* RbK2PuO5 in Immm: DFT (r2SCAN) valence-band separation E_v1 − E_v2 within the VBM spin channel 0.03 eV
* Cr2AsO6 in P42/mnm: r²SCAN+U 2p orbital population per O atom (occupied states) 4.9, occupied O 2p band centre relative to E_F -4.01 eV
* ScMo2AlC2 MAX phase: DFT (r2SCAN) V_zz at the C nucleus -0.63 ×10²¹ V/m², η of the EFG at C 0.00
* La2YPd4Ge3 in P-4m2: DFT (r2SCAN) product of resistivity and electron mean free path along the least favourable axis 27.1 ×10⁻¹⁶ Ω m²
* HfZr2Pd in P4/mmm: DFT (r2SCAN) interband ε_2 at 3 eV 12, interband ε_2 at 5 eV 9.4
* LaNb2Ir2 in I4/mmm: DFT (r2SCAN) 400–700 nm absorption cross section per volume of a sphere in water in the small-particle limit 13 μm²/μm³, 700–1350 nm absorption cross section per volume of a sphere in water in the small-particle limit 5.5 μm²/μm³
* Y3P2Te in P63/mmc: r²SCAN+rVV10 interband ε_2 at 0.5 eV 0.00, interband ε_2 at 0.75 eV 0.59, interband ε_2 at 1 eV 8.1, interband ε_2 at 1.25 eV 21, interband ε_2 at 1.5 eV 8.8, interband ε_2 at 2 eV 4.9
* BaInBi2 in P4/nmm: r²SCAN+rVV10 occupied Bi 6s band centre relative to E_F -10.80 eV, 6p orbital population per Bi atom (occupied states) 3.7, occupied Bi 6p band centre relative to E_F -2.28 eV